DFT results

gas-phase reaction InCl2(NEtMe) → InCl2 + NEtMe / a collision-limit estimate on CCSD(T)//PBE0-D3(BJ) (remark: not checked against measurements) / upper bound on log10(k∞/s⁻¹) at 200 °C: -6.8 / upper bound on log10(k∞/s⁻¹) at 300 °C: -2.2 / upper bound on log10(k∞/s⁻¹) at 400 °C: 1.1
gas-phase reaction BiMe2(NHMe) → BiMe2 + NHMe / a collision-limit estimate on r2SCAN-D4//PBE0-D3(BJ) (remark: not checked against measurements) / upper bound on log10(k∞/s⁻¹) at 200 °C: -1.7 / upper bound on log10(k∞/s⁻¹) at 300 °C: 1.8 / upper bound on log10(k∞/s⁻¹) at 400 °C: 4.3
gas-phase reaction Pb(OiPr)4 → Pb(OiPr)3 + OiPr / a collision-limit estimate on ωB97M-V//PBE0-D3(BJ) (remark: not checked against measurements) / upper bound on log10(k∞/s⁻¹) at 200 °C: -1.8 / upper bound on log10(k∞/s⁻¹) at 300 °C: 2.1 / upper bound on log10(k∞/s⁻¹) at 400 °C: 4.9
gas-phase reaction Si(OMe)3(OiPr) → Si(OMe)2(OiPr) + OMe / a collision-limit estimate on CCSD(T)//PBE0-D3(BJ) (remark: not checked against measurements) / upper bound on log10(k∞/s⁻¹) at 200 °C: -38.4 / upper bound on log10(k∞/s⁻¹) at 300 °C: -28.3 / upper bound on log10(k∞/s⁻¹) at 400 °C: -21.1
the gas-phase reaction GeCl2(PMe3) → GeCl2 + PMe3 / a collision-limit estimate on r2SCAN-D4//PBE0-D3(BJ) (remark: not checked against measurements) / upper bound on log10(k∞/s⁻¹) at 200 °C: 5.2 / upper bound on log10(k∞/s⁻¹) at 300 °C: 7.4 / upper bound on log10(k∞/s⁻¹) at 400 °C: 9.0
gas-phase reaction ZnH(NEtMe) → Zn(NEtMe) + H / a collision-limit estimate on ωB97M-V//PBE0-D3(BJ) (remark: not checked against measurements) / upper bound on log10(k∞/s⁻¹) at 200 °C: -21.4 / upper bound on log10(k∞/s⁻¹) at 300 °C: -14.7 / upper bound on log10(k∞/s⁻¹) at 400 °C: -10.0
gas-phase reaction Y(OH)3 → Y(OH)2 + OH / a collision-limit estimate on CCSD(T)//PBE0-D3(BJ) (remark: not checked against measurements) / upper bound on log10(k∞/s⁻¹) at 200 °C: -39.3 / upper bound on log10(k∞/s⁻¹) at 300 °C: -29.4 / upper bound on log10(k∞/s⁻¹) at 400 °C: -22.4
the gas-phase reaction W(O)Et4 → W(O)Et3 + Et / a collision-limit estimate on PBE0-D3(BJ) (remark: not checked against measurements) / upper bound on log10(k∞/s⁻¹) at 200 °C: 3.1 / upper bound on log10(k∞/s⁻¹) at 300 °C: 6.3 / upper bound on log10(k∞/s⁻¹) at 400 °C: 8.5
the gas-phase reaction SiF3(OMe) → SiF2(OMe) + F / a collision-limit estimate on PBE0-D3(BJ) (remark: not checked against measurements) / upper bound on log10(k∞/s⁻¹) at 200 °C: -54.4 / upper bound on log10(k∞/s⁻¹) at 300 °C: -41.8 / upper bound on log10(k∞/s⁻¹) at 400 °C: -32.9
gas-phase reaction Al(CF3)Cl2 → AlCl2 + CF3 / a collision-limit estimate on ωB97M(2)//PBE0-D3(BJ) (remark: not checked against measurements) / upper bound on log10(k∞/s⁻¹) at 200 °C: -16.9 / upper bound on log10(k∞/s⁻¹) at 300 °C: -10.8 / upper bound on log10(k∞/s⁻¹) at 400 °C: -6.5
gas-phase reaction CuCp(PMe3) → CuCp + PMe3 / a collision-limit estimate on ωB97M(2)//PBE0-D3(BJ) (remark: not checked against measurements) / upper bound on log10(k∞/s⁻¹) at 200 °C: -8.2 / upper bound on log10(k∞/s⁻¹) at 300 °C: -3.5 / upper bound on log10(k∞/s⁻¹) at 400 °C: -0.2
gas-phase reaction TeCl(OEt) → TeCl + OEt / a collision-limit estimate on r2SCAN-D4//PBE0-D3(BJ) (remark: not checked against measurements; spin-orbit coupling is treated only roughly) / upper bound on log10(k∞/s⁻¹) at 200 °C: -4.0 / upper bound on log10(k∞/s⁻¹) at 300 °C: -0.1 / upper bound on log10(k∞/s⁻¹) at 400 °C: 2.7